Simulation summary

FeAsS [P21/c, no. 14] / HSE06 / calculated smallest valence-to-conduction band separation at the same k-point: 1.65 eV; vs measured: band gap 0.78 eV
SnPbSeS [Pmn21, no. 31] / HSE06 with spin-orbit coupling / calculated band gap Eg: 1.1 eV
P2O2Cl8 [P-1, no. 2] / r²SCAN+D4 / net magnetization: 0.0 μB per atom
TiLu2O5 [C2/m, no. 12], gap: HSE06, wavelength: 589, thickness: 500 / r²SCAN with independent particles and HSE06's gap, at 589 nm / sub-direct-gap refractive index n(589 nm): 2.11 / birefringence Δn at 589 nm for a photon energy below the direct gap: 0.042
cubic Na3Sb [Fm-3m] / PBE / net magnetization: 0.0 μB per atom
Ta3C2 [P63/mmc, no. 194] / r²SCAN / atomic volume: 13 Å^3/atom
KSrSb [P63/mmc], start: r²SCAN / G0W0 from r²SCAN / smallest direct quasiparticle gap from G0W0 on top of r2SCAN: 1.53 eV / minimum direct gap minus fundamental gap from G0W0 on top of r2SCAN: 0.00 eV
YCF [C2/m, no. 12] / r²SCAN+rVV10 / net magnetization: 0.0 μB per atom
PdMnF5 [P-1, no. 2] / r²SCAN / maximum atomic magnetic moment μ_max: 3.13 μ_B / magnetic polarization J: 0.26 T / energy gain of the FM state over the most stable alternative spin configuration: -88 meV per magnetic atom
Fe4H [I-42m, no. 121], double counting: fixed, kelvin: 600 / PBEsol+DMFT at 600 K with a fixed double counting, paramagnetic / PM-state E_gap (DMFT): 0.0 eV / largest screened local moment along one axis from paramagnetic DMFT: 1.8 μ_B / largest instantaneous local magnetic moment along one axis from DMFT: 2.37 μ_B
Nb2Ba3O8 [C2, no. 5] / r²SCAN / calculated smallest valence-to-conduction band separation at the same k-point: 5.38 eV
Fe2GeO5 [I41/amd] / PBE+U / maximum atomic magnetic moment μ_max: 3.92 μ_B / magnetic polarization J: 0.00 T / energy gain of the FM state over the most stable alternative spin configuration: -80 meV per magnetic atom